Computed values

- Ti2Ge in I4/mcm: vdW-DF-cx (remark: doubtful: it includes the strain energy of another functional's geometry) relative energy vs. the P-62m polymorph 60.10 meV per atom
- PtAg5 in P-6m2: SCAN (remark: doubtful: it includes the strain energy of another functional's geometry) relative energy vs. the P-62m polymorph -10.15 meV per atom